Formula & Space group & Case & Functional & Remark & Result & measured \\
\hline
CaH4KRb & No. 107 & [001]–[100] shear strain: +1.8% & DFT-PBEsol & - & static dielectric constant 12.9 & - \\
InPdPtSc & No. 216 & - & HSE12 & without LO-TO splitting & highest optical phonon frequency at Γ 220 cm-1 & - \\
Ba2Br2CN2 & No. 12 & (001) plane strained biaxially by -1% & DFT-r2SCAN & - & volume per atom 26.7 A^3/atom & - \\
LaPdCuZn & R3m & -3.6% biaxial strain in the (11-20) plane & optB88-vdW & - & volume per atom 19.8 A^3/atom & - \\
InS2Sc & No. 166 & - & DFT-PBEsol & - & transverse acoustic velocity v_T in polycrystalline form 2.711 km/s; Debye temperature Θ_D from the average sound velocity 322.3 K & - \\
SSe3TeZn5 & No. 8 & (001) plane strained biaxially by +2% & DFT-PBEsol & - & lowest q = 0 optical phonon frequency ν_opt (minus sign if imaginary) 50.59 cm-1 & - \\
Ag2CaCu2 & No. 139 & - & MS-B86bl & - & ΔE_f -0.05 eV per atom & - \\
HgS3SeZn3 & No. 156 & - & HLE16 & - & electron effective mass 0.25 m0 & - \\
Ti2PdNiZn2In2 & P-4m2 & - & vdW-DF-cx & - & electronic density of states near the Fermi level (within about 0.2 eV) 0.527 states/eV per atom & - \\
BNi2 & No. 140 & -2.4% strain applied along the [001] axis & HISS & - & calculated energy band gap 0.00 eV & unstrained BNi2 (I4/mcm): band gap = 0 eV (metallic, no gap) \\
AlMoNi2 & No. 123 & - & PBEsol+DMFT & - & max. long-lived d moment (PM state) 0.110 μB; max. d-shell μ_inst 1.774 μB; effective mass enhancement 1.261 & - \\
AlCMn4 & No. 97 & - & RPA@r2SCAN & - & ΔE_f 0.30 eV per atom & - \\
PbS4Sr2Zn & No. 10 & - & DFT (LDA) & - & directionally averaged hole effective mass (harmonic mean) 0.567 m0 & - \\
HgSe2TeZn2 & No. 8 & [100]–[010] shear strain: +0.75% & SOGGA & - & energy difference ΔE with respect to the unstrained lattice 0.073 meV/atom; shearing stress 0.126 GPa & - \\
AsISr2 & No. 166 & +3% strain applied along the [1-100] axis & DFT-r2SCAN & - & lowest q = 0 optical phonon frequency ν_opt (minus sign if imaginary) 52.93 cm-1 & - \\
Br2Ca3IP & No. 123 & - & DFT-r2SCAN & - & lowest q = 0 optical phonon frequency ν_opt (minus sign if imaginary) 13.72 cm-1; average high-frequency dielectric constant 4.701; long-wavelength index of refraction (isotropic average) 2.168 & - \\